Simulation summary

Ba2NBr [R-3m] by r2SCAN + SOC (remark: The undoped crystal's own electrons and holes change the coefficient by 10 μV/K or more up to 10¹⁸ per cm³ at 900 K, and the second set's often at heavier doping and lower temperature too. Those values hang on the gap, and on giving electrons and holes the same relaxation time. r2SCAN usually makes a gap too narrow. HSE06 gives these bands a gap of 1.90 eV) → undoped electrical conductivity over relaxation time along the a axis at 900 K 0.012 ×10¹⁸ per Ω m s, c-axis electrical conductivity per relaxation time σ/τ of the undoped material at 900 K 0.0081 ×10¹⁸ per Ω m s
Ca3Ni7B2 [R-3m] by r2SCAN + SOC (remark: The undoped crystal's own electrons and holes change the coefficient by 10 μV/K or more up to 10²¹ per cm³ at 300 K, up to 10²¹ at 600 K and up to 10²¹ at 900 K, and the second set's often at heavier doping and lower temperature too. Those values, of which some even have their sign reversed, hang on the overlap, and on giving electrons and holes the same relaxation time. r2SCAN can close a real gap. HSE06 gives these bands no gap) → intrinsic conductivity per unit relaxation time (σ/τ) at room temperature 99 ×10¹⁸ per Ω m s, intrinsic conductivity per unit relaxation time (σ/τ) at T = 600 K 110 ×10¹⁸ per Ω m s, intrinsic conductivity per unit relaxation time (σ/τ) at T = 900 K 120 ×10¹⁸ per Ω m s
Cs2PdI2Br4 [I4/mmm] by HSE06 + SOC → undoped electrical conductivity over relaxation time along the a axis at 600 K 9.8e-05 ×10¹⁸ per Ω m s, undoped electrical conductivity over relaxation time along the a axis at 900 K 0.0044 ×10¹⁸ per Ω m s, c-axis electrical conductivity per relaxation time σ/τ of the undoped material at 600 K 0.0013 ×10¹⁸ per Ω m s, c-axis electrical conductivity per relaxation time σ/τ of the undoped material at 900 K 0.074 ×10¹⁸ per Ω m s
CuAuAl2Te4 [I-4] by HSE06 + SOC → intrinsic conductivity per unit relaxation time (σ/τ) at T = 900 K 0.00017 ×10¹⁸ per Ω m s
1T-titanium disulfide by r2SCAN + SOC (remark: The undoped crystal's own electrons and holes change the coefficient by 10 μV/K or more up to 10¹⁹ per cm³ at 300 K, up to 10²⁰ at 600 K and up to 10²⁰ at 900 K, and the second set's often at heavier doping and lower temperature too. Those values hang on the gap, and on giving electrons and holes the same relaxation time. r2SCAN usually makes a gap too narrow. HSE06 gives these bands a gap of 0.57 eV) → intrinsic conductivity per unit relaxation time (σ/τ) at room temperature 0.44 ×10¹⁸ per Ω m s, intrinsic conductivity per unit relaxation time (σ/τ) at T = 600 K 3.6 ×10¹⁸ per Ω m s, intrinsic conductivity per unit relaxation time (σ/τ) at T = 900 K 10 ×10¹⁸ per Ω m s
MgGaRhO4 [Imma] by r2SCAN + SOC (remark: The undoped crystal's own electrons and holes change the coefficient by 10 μV/K or more up to 10¹⁸ per cm³ at 900 K, and the second set's often at heavier doping and lower temperature too. Those values hang on the gap, and on giving electrons and holes the same relaxation time. r2SCAN usually makes a gap too narrow. HSE06 gives these bands a gap of 2.60 eV) → undoped electrical conductivity over relaxation time along the a axis at 600 K 0.00015 ×10¹⁸ per Ω m s, undoped electrical conductivity over relaxation time along the a axis at 900 K 0.0093 ×10¹⁸ per Ω m s, undoped electrical conductivity over relaxation time along the b axis at 600 K 0.00013 ×10¹⁸ per Ω m s, undoped electrical conductivity over relaxation time along the b axis at 900 K 0.0084 ×10¹⁸ per Ω m s, c-axis electrical conductivity per relaxation time σ/τ of the undoped material at 600 K 0.00016 ×10¹⁸ per Ω m s, c-axis electrical conductivity per relaxation time σ/τ of the undoped material at 900 K 0.0098 ×10¹⁸ per Ω m s
3R-calcium digermanide [R-3m] by r2SCAN + SOC (remark: The undoped crystal's own electrons and holes change the coefficient by 10 μV/K or more up to 10²⁰ per cm³ at 300 K, up to 10²⁰ at 600 K and up to 10²⁰ at 900 K, and the second set's often at heavier doping and lower temperature too. Those values, of which some even have their sign reversed, hang on the overlap, and on giving electrons and holes the same relaxation time. r2SCAN can close a real gap) → undoped electrical conductivity over relaxation time along the a axis at room temperature 54 ×10¹⁸ per Ω m s, undoped electrical conductivity over relaxation time along the a axis at 600 K 54 ×10¹⁸ per Ω m s, undoped electrical conductivity over relaxation time along the a axis at 900 K 56 ×10¹⁸ per Ω m s, c-axis electrical conductivity per relaxation time σ/τ of the undoped material at room temperature 110 ×10¹⁸ per Ω m s, c-axis electrical conductivity per relaxation time σ/τ of the undoped material at 600 K 110 ×10¹⁸ per Ω m s, c-axis electrical conductivity per relaxation time σ/τ of the undoped material at 900 K 110 ×10¹⁸ per Ω m s
Cu3AuS2 [P1] by HSE06 + SOC → undoped electrical conductivity over relaxation time along the best-conducting direction at 600 K 0.00013 ×10¹⁸ per Ω m s, undoped electrical conductivity over relaxation time along the best-conducting direction at 900 K 0.0087 ×10¹⁸ per Ω m s, undoped electrical conductivity over relaxation time along the second principal axis at 600 K 9.2e-05 ×10¹⁸ per Ω m s, undoped electrical conductivity over relaxation time along the second principal axis at 900 K 0.0063 ×10¹⁸ per Ω m s, intrinsic conductivity per relaxation time σ/τ at 600 K along the least conductive axis 4e-05 ×10¹⁸ per Ω m s, intrinsic conductivity per relaxation time σ/τ at 900 K along the least conductive axis 0.0030 ×10¹⁸ per Ω m s
Zr2Pt2InSb [I-42d] by r2SCAN + SOC (remark: The undoped crystal's own electrons and holes change the coefficient by 10 μV/K or more up to 10¹⁹ per cm³ at 900 K, and the second set's often at heavier doping and lower temperature too. Those values hang on the gap, and on giving electrons and holes the same relaxation time. HSE06 gives these bands a gap of 1.16 eV) → undoped electrical conductivity over relaxation time along the a axis at 600 K 0.00084 ×10¹⁸ per Ω m s, undoped electrical conductivity over relaxation time along the a axis at 900 K 0.034 ×10¹⁸ per Ω m s, c-axis electrical conductivity per relaxation time σ/τ of the undoped material at 600 K 0.00083 ×10¹⁸ per Ω m s, c-axis electrical conductivity per relaxation time σ/τ of the undoped material at 900 K 0.031 ×10¹⁸ per Ω m s
CuTaS3 [Pnma] by r2SCAN + SOC (remark: The undoped crystal's own electrons and holes change the coefficient by 10 μV/K or more up to 10¹⁹ per cm³ at 600 K and up to 10²⁰ at 900 K, and the second set's often at heavier doping and lower temperature too. Those values, of which some even have their sign reversed, hang on the gap, and on giving electrons and holes the same relaxation time. r2SCAN usually makes a gap too narrow. HSE06 gives these bands a gap of 1.15 eV) → c-axis electrical conductivity per relaxation time σ/τ of the undoped material at room temperature 5.3e-06 ×10¹⁸ per Ω m s, c-axis electrical conductivity per relaxation time σ/τ of the undoped material at 600 K 0.0046 ×10¹⁸ per Ω m s, c-axis electrical conductivity per relaxation time σ/τ of the undoped material at 900 K 0.053 ×10¹⁸ per Ω m s
BaSrSn [Pnma] by r2SCAN + SOC (remark: The undoped crystal's own electrons and holes change the coefficient by 10 μV/K or more up to 10¹⁹ per cm³ at 600 K and up to 10²⁰ at 900 K, and the second set's often at heavier doping and lower temperature too. Those values, of which some even have their sign reversed, hang on the gap, and on giving electrons and holes the same relaxation time. r2SCAN usually makes a gap too narrow. HSE06 gives these bands a gap of 0.33 eV) → intrinsic conductivity per unit relaxation time (σ/τ) at room temperature 0.0049 ×10¹⁸ per Ω m s, intrinsic conductivity per unit relaxation time (σ/τ) at T = 600 K 0.27 ×10¹⁸ per Ω m s, intrinsic conductivity per unit relaxation time (σ/τ) at T = 900 K 1.3 ×10¹⁸ per Ω m s
ZnGeSe2 [P3m1] by r2SCAN + SOC → undoped electrical conductivity over relaxation time along the a axis at 600 K 5.6e-05 ×10¹⁸ per Ω m s, undoped electrical conductivity over relaxation time along the a axis at 900 K 0.0066 ×10¹⁸ per Ω m s, c-axis electrical conductivity per relaxation time σ/τ of the undoped material at 600 K 1.9e-05 ×10¹⁸ per Ω m s, c-axis electrical conductivity per relaxation time σ/τ of the undoped material at 900 K 0.0030 ×10¹⁸ per Ω m s